Simulation summary

crystal  space group  case  theory  remark  γ_surf [J/m^2]  experiment
ilmenite-type NaNbO3  R-3  (10-11) surface, 17.7 Å film  PBEsol  -  0.69  -
(100) epsilon-SnAg3 surface  Pmmn  7.3 Å thin film  PBE+D3  doubtful: it includes the strain energy of another functional's geometry  1.03  -
α-Ti  P63/mmc  (0001) surface, 6.9 Å film  EAM (force field)  -  1.28  Ti (P63/mmc): mean surface energy = 1.7 J/m²
(100) orthorhombic palladium monosilicide surface  -  8.3 Å thin film  revPBE  doubtful: it includes the strain energy of another functional's geometry  1.32  -
Cu2SnS3  Cc  (010) surface, 17.2 Å film  PET-OMAD-S (machine-learned potential)  -  0.44  -
(110) full-Heusler SnMnNi2 surface  -  4.2 Å thin film  PBEsol  -  1.49  -
B2 NiAl  Pm-3m  (110) surface, 12.1 Å film  PBE  doubtful: it includes the strain energy of another functional's geometry  1.69  -
(11-20) CuPt-type Ga2AsSb surface  -  8.3 Å thin film  RPBE  doubtful: it includes the strain energy of another functional's geometry  0.31  -
(010) orthorhombic VTiO4 surface  Cmmm  6.6 Å thin film  PBE  -  0.15  -
(110) orthorhombic NiCoFe2 surface  Pmmm  4.1 Å thin film  PBEsol  doubtful: it includes the strain energy of another functional's geometry  2.67  -
(110) zinc-blende gallium arsenide surface  F-43m  18.1 Å thin film  Tersoff (force field)  -  0.92  surface energy = 0.73 J/m² (single crystal, (110) face, indentation bend fracture)
(100) tetragonal AgSrSF surface  P4/nmm  8.1 Å thin film  r²SCAN  -  0.82  -
(11-20) hexagonal TiIn2MgN4 surface  P-6m2  5.3 Å thin film  PBEsol  -  1.51  -
(110) face-centered cubic cobalt surface  -  5.0 Å thin film  MEAM (force field)  -  2.07  Co (Fm-3m): mean surface energy = 1.95 J/m² (solid-vapour, near melting point)
(10-10) trigonal CrMo3N4 surface  P-3m1  4.9 Å thin film  PBE  doubtful  1.46  -
(11-20) hexagonal PbSiC2 surface  P63mc  6.8 Å thin film  PBE  -  0.17  -
(11-20) α-NaFeO2-type potassium bismuth sulfide surface  -  10.2 Å thin film  PBEsol  -  0.50  -
orthorhombic NiGe  Pnma  (010) surface, 3.4 Å film  PBEsol  -  1.50  -
low quartz (silica)  -  (0001) slab, 11.0 Å thin film  CHGNet 0.3.0 (machine-learned potential)  -  2.15  SiO2 (quartz, P3121): mean surface energy = 0.78 J/m² (powder)
(11-20) trigonal NbTiN2 surface  P3m1  8.0 Å thin film  SevenNet-l3i5 (machine-learned potential)  -  1.19  -
IrPd2  Cmmm  (010) surface, 17.4 Å film  PBE  -  2.44  -
(110) thortveitite-type copper pyrophosphate surface  -  10.4 Å thin film  MACE-MPA-0 (machine-learned potential)  -  0.31  -
(11-20) trigonal Hg3SSeTe surface  P3m1  8.9 Å thin film  PBEsol  doubtful: it includes the strain energy of another functional's geometry  0.16  -
MnFeNi2  P4/mmm  (110) surface, 3.7 Å film  MEAM (force field)  -  1.92  -
(010) α-tin monosulfide surface  -  8.1 Å thin film  PBE  -  0.32  -
zinc-blende InP  F-43m  (110) surface, 10.4 Å film  r²SCAN  doubtful: it includes the strain energy of another functional's geometry  0.73  surface energy = 0.86 J/m² (single crystal, (110) face, indentation bend fracture)
B2NP  R3m  (11-20) surface, 7.3 Å film  PBE  -  0.48  -
SrCaTi2O6  I-42m  (100) surface, 8.1 Å film  PBEsol  -  1.08  -
(010) orthorhombic MoWGe2Si2 surface  Amm2  4.6 Å thin film  MACE-MPA-0 (machine-learned potential)  -  1.53  -
(111) cubic Sn3Ce surface  Pm-3m  5.4 Å thin film  PBE  -  0.66  -
(001) γ-CuTi surface  -  11.7 Å thin film  r²SCAN  -  2.71  -
(11-20) hexagonal NbHfN2 surface  P-6m2  7.6 Å thin film  PBE  -  2.34  -